Simulation summary

DFT (PBEsol) gives GaHf [Pnma, No. 62] a mass density of 11.37 g/cm³, an energy relative to competing phases of -26 meV per atom and a total DOS at the Fermi energy of 0.48 per eV per atom. hybrid DFT (HSE06) predicts that HfSrP₂ [R3̄m, No. 166] has a mass density of 6.01 g/cm³ and an energy relative to competing phases of -44 meV per atom. DFT (r2SCAN) predicts that Ru₂Mn₃Si₃ [P6₃/mcm, No. 193] has a mass density of 6.88 g/cm³, an energy relative to competing phases of 117 meV per atom, a cohesive energy per atom of 4.92 eV/atom and a total DOS at the Fermi energy of 0.38 per eV per atom. DFT (r2SCAN) gives Tb2Zn2Ga3 [Cmcm] a mass density of 7.92 g/cm³, an energy relative to competing phases of 30 meV per atom and a total DOS at the Fermi energy of 0.45 per eV per atom. DFT (r2SCAN) predicts that Pt₃Mg₅ [P6₃/mcm, No. 193] has a mass density of 8.34 g/cm³, an energy relative to competing phases of 56 meV per atom, a cohesive energy per atom of 3.93 eV/atom and a total DOS at the Fermi energy of 0.32 per eV per atom. DFT (r2SCAN) predicts that Al₆Sr₂O₁₁ [Pnnm, No. 58] has a mass density of 3.79 g/cm³, an energy relative to competing phases of -3 meV per atom and a cohesive energy per atom of 6.30 eV/atom. DFT (r2SCAN) gives GaNiV [P6₃/mmc, No. 194] a mass density of 7.75 g/cm³, an energy relative to competing phases of -12 meV per atom, a cohesive energy per atom of 4.40 eV/atom and a total DOS at the Fermi energy of 0.57 per eV per atom. DFT (r2SCAN) gives actinium(III) oxide [Ia3̄, No. 206] a mass density of 8.09 g/cm³, an energy relative to competing phases of 13 meV per atom and a cohesive energy per atom of 6.69 eV/atom. Experiment gives Ac2O3 (P-3m1) a density of 9.19 g/cm³ (printed as specific gravity). DFT (r2SCAN) gives PtMgSr [Pnma, No. 62] a mass density of 7.07 g/cm³, an energy relative to competing phases of -35 meV per atom, a cohesive energy per atom of 3.86 eV/atom and a total DOS at the Fermi energy of 0.31 per eV per atom. DFT (PBEsol) predicts that orthorhombic molybdenum nickel boride has a mass density of 8.96 g/cm³, an energy relative to competing phases of -23 meV per atom and a total DOS at the Fermi energy of 0.37 per eV per atom. In the lab, Mo2NiB2 (Immm) shows a density of 8.836 g/cm³. DFT (r2SCAN) predicts that Fe2Ga3 [I4/mmm] has a mass density of 7.88 g/cm³, a cohesive energy per atom of 3.52 eV/atom and a total DOS at the Fermi energy of 0.489 per eV per atom. DFT (r2SCAN) predicts that metacinnabar (mercuric sulfide) has a mass density of 7.42 g/cm³, a cohesive energy per atom of 1.90 eV/atom and a total DOS at the Fermi energy of 0.004 per eV per atom. Measurements on it find a density of 7.7 g/cm³ (metacinnabar (α', cubic)) and a cohesive energy of 95 kcal/mol, or 2.06 eV per atom (four-coordinate structure).